Calculated properties

gaseous CHClI2, name: chlorodiiodomethane by ωB97M-V//ωB97X-D3(BJ) => vertical ionization energy 9.39 eV
a free-standing (101) film of 8 cation layers cut from polar orthorhombic (Pca21) Hf0.5Zr0.5O2, polar axis c, Hf and Zr in alternate planes, at +1.5% biaxial strain, bare by HSE06 on r2SCAN+rVV10 geometries (remark: this method missed its lab check; it may have no barrier to the lower form; only metastable; the k-mesh can miss a band edge) => bulk-referenced IP on the positive side of the polarization 6.34 eV, ionisation energy from the bulk band edge (polarisation's negative face) 8.08 eV